Simulation summary

PBEsol run on rhombohedral ordered LiTa₀.₅Nb₀.₅O₃ in #146, -1% [0001] uniaxial strain finished: hole conductivity effective mass (directional harmonic mean) = 2.232 m0, energy difference ΔE with respect to the unstrained lattice = 0.720 meV atom⁻¹, applied uniaxial stress (σ > 0 for tension) = -2.123 GPa
PBE run on GeSiO4 in Cm, -1% biaxial strain in the (100) plane (remark: doubtful) finished: hole conductivity effective mass (directional harmonic mean) = 4.475 m0
r2SCAN run on orthorhombic Zr₂PbSrS₆ in #25 (remark: doubtful) finished: hole conductivity effective mass (directional harmonic mean) = 0.851 m0
LDA run on PbZnSeTe in P3m1, on the lattice of PbCdSeTe finished: hole conductivity effective mass (directional harmonic mean) = 0.524 m0
PBE run on tetragonal AgNaO in #139 finished: hole conductivity effective mass (directional harmonic mean) = 3.567 m0
PBEsol run on rhombohedral GeZrO₄ in #166, cell parameters taken from HfZrO₄ finished: hole conductivity effective mass (directional harmonic mean) = 1.262 m0
PBEsol run on GaAl2N3 in Immm, +1.6% uniaxial strain along [100], other dimensions held (remark: doubtful) finished: hole conductivity effective mass (directional harmonic mean) = 0.741 m0
PBE run on orthorhombic ordered Hf₀.₂₅Zr₀.₇₅O₂ in #65, cell parameters taken from HfSn₃O₈ finished: hole conductivity effective mass (directional harmonic mean) = 1.973 m0
LDA run on trigonal ordered W₀.₅Mo₀.₅Se₀.₅TeS₀.₅ in #156, under biaxial strain of +1.5% in the (0001) plane finished: hole conductivity effective mass (directional harmonic mean) = 0.961 m0
PBE+D3(BJ) run on MgZn6Se7 in R3m, -0.8% biaxial strain in the (0001) plane finished: hole conductivity effective mass (directional harmonic mean) = 0.285 m0
SCAN run on CaSrSn2O6 in P4/mmm, at 12 GPa (remark: doubtful) finished: hole conductivity effective mass (directional harmonic mean) = 0.981 m0
PBEsol run on orthorhombic ordered Ca₀.₅Sr₀.₅TiO₃ in #38, under biaxial strain of -2% in the (001) plane finished: hole conductivity effective mass (directional harmonic mean) = 1.248 m0, energy difference ΔE with respect to the unstrained lattice = 10.81 meV atom⁻¹, average of the two in-plane principal stresses (tension taken as positive) = -7.615 GPa
PBE run on monoclinic InSc₄B₂N₇ in #8 finished: hole conductivity effective mass (directional harmonic mean) = 0.615 m0
PBE run on rhombohedral Cd₂Pb₃S₃Se₂ in #160 finished: hole conductivity effective mass (directional harmonic mean) = 0.346 m0
PBE run on tetragonal AlScLa₂O₆ in #87, under biaxial strain of -0.8% in the (001) plane finished: hole conductivity effective mass (directional harmonic mean) = 1.054 m0
GFN1-xTB (tight binding) run on GeSi5 in Pmma, at 1.5 GPa finished: hole conductivity effective mass (directional harmonic mean) = 0.272 m0
PBEsol run on tetragonal SnTiBa₂O₆ in #123, cell parameters taken from Sr₂TiSnO₆ (remark: doubtful) finished: hole conductivity effective mass (directional harmonic mean) = 1.048 m0
PBEsol run on rhombohedral PbMgSSe in #160 finished: hole conductivity effective mass (directional harmonic mean) = 0.281 m0
PBE+D3(BJ) run on chalcostibite copper antimony disulphide finished: hole conductivity effective mass (directional harmonic mean) = 4.615 m0
GFN1-xTB (tight binding) run on W2Mo2S3Se5 in Cm, +1% biaxial strain in the (100) plane (remark: doubtful) finished: hole conductivity effective mass (directional harmonic mean) = 1.340 m0
PBE run on orthorhombic titanium orthosilicate in #20, cell parameters taken from GeSiO₄ finished: hole conductivity effective mass (directional harmonic mean) = 2.801 m0
LDA run on rhombohedral AlBN₂ in #160, +1% [0001] uniaxial strain (remark: doubtful) finished: hole conductivity effective mass (directional harmonic mean) = 0.722 m0
PBEsol run on Al3GaO6 in R3, +1% biaxial strain in the (0001) plane finished: hole conductivity effective mass (directional harmonic mean) = 2.048 m0, energy difference ΔE with respect to the unstrained lattice = 2.708 meV atom⁻¹, average of the two in-plane principal stresses (tension taken as positive) = 5.218 GPa
PBE+D3(BJ) run on monoclinic ordered Sn₀.₂₅Ge₀.₅Si₀.₂₅O₂ in #12, +1% strain along [001], no Poisson relaxation finished: hole conductivity effective mass (directional harmonic mean) = 1.475 m0
PBE run on trigonal InAl₂N₃ in #164 (remark: doubtful) finished: hole conductivity effective mass (directional harmonic mean) = 0.792 m0
GLLB-SC run on monoclinic ordered Ge₀.₂₅Si₀.₇₅O₂ in #10, (001) in-plane biaxial strain of +2%, no out-of-plane cell relaxation finished: hole conductivity effective mass (directional harmonic mean) = 1.673 m0
PBEsol run on tungsten(IV) sulfide, sheet, strained -0.5% along both in-plane axes finished: hole conductivity effective mass (directional harmonic mean) = 0.417 m0, energy difference ΔE with respect to the unstrained lattice = 0.925 meV atom⁻¹, mean normal membrane stress (tension positive) = -0.946 N/m
PBE run on rhombohedral BiLiO₂ in #166 finished: hole conductivity effective mass (directional harmonic mean) = 1.160 m0
PBEsol run on monoclinic lanthanum orthotantalate in #13, +0.5% [001] uniaxial strain finished: hole conductivity effective mass (directional harmonic mean) = 1.907 m0, energy difference ΔE with respect to the unstrained lattice = 0.199 meV atom⁻¹, applied uniaxial stress (σ > 0 for tension) = 0.917 GPa
LDA run on monoclinic ZnHgCd₄S₆ in #8, pressurized to 1 GPa finished: hole conductivity effective mass (directional harmonic mean) = 0.201 m0
r2SCAN run on B1 magnesium monoxide, pressurized to 3 GPa finished: hole conductivity effective mass (directional harmonic mean) = 0.897 m0, melting temperature = 3561 K; vs experiment: MgO (cubic, Fm-3m) at ambient pressure: melting point 2852 °C
RPBE run on monoclinic ordered AgGa₀.₅Al₀.₅O₂ in #12 (remark: doubtful: the gap is so narrow that the bands may be inverted) finished: hole conductivity effective mass (directional harmonic mean) = 1.176 m0